Calculations on Bi1 Fe1 O6 Sc2 [R3, rhombohedral] with r²SCAN+SOC yield a magnetic anisotropy constant of 0.068 MJ/m³ and a magnetic anisotropy energy of 0.052 meV per magnetic atom.
With r²SCAN+SOC, we obtain for F6 Mg1 W1 [R-3, rhombohedral] (remark: may be wrong, to judge by measurements) a magnetic anisotropy constant of -46.5 MJ/m³ and a magnetic anisotropy energy of -31 meV per magnetic atom.
Calculations on Co2MnTe6 [C2/m] with r²SCAN+SOC yield a magnetic anisotropy constant of 0.097 MJ/m³ and a magnetic anisotropy energy of 0.13 meV per magnetic atom.
Calculations on Fe1 Ni3 Zr2 [R-3m, rhombohedral] with r²SCAN+SOC yield a magnetic anisotropy constant of -1.38 MJ/m³ and a magnetic anisotropy energy of -0.74 meV per magnetic atom.
With r²SCAN+SOC, we obtain for Co2 Cr3 N1 [P4132, cubic] a magnetic anisotropy constant of 0.23 MJ/m³, a magnetic anisotropy energy of 0.019 meV per magnetic atom, a magnetic anisotropy field of 0.63 T, a magnetic hardness parameter of 0.59 and a bound on the energy product of 170 kJ/m³.
With r²SCAN+SOC, we obtain for Ir1 Mn1 Pt1 Ta1 [Pmmm, orthorhombic] a magnetic anisotropy constant of 0.82 MJ/m³, a magnetic anisotropy energy of 0.31 meV per magnetic atom, a magnetic anisotropy field of 3.7 T, a magnetic hardness parameter of 1.81 and a bound on the energy product of 63 kJ/m³.
Calculations on Co3 P2 [P-4m2, tetragonal] with r²SCAN+SOC yield a magnetic anisotropy constant of 0.081 MJ/m³ and a magnetic anisotropy energy of 0.0095 meV per magnetic atom.
Calculations on Cr1 Te2 Zr6 [P-62m, hexagonal] with r²SCAN+SOC yield a magnetic anisotropy constant of 0.82 MJ/m³ and a magnetic anisotropy energy of 1.0 meV per magnetic atom.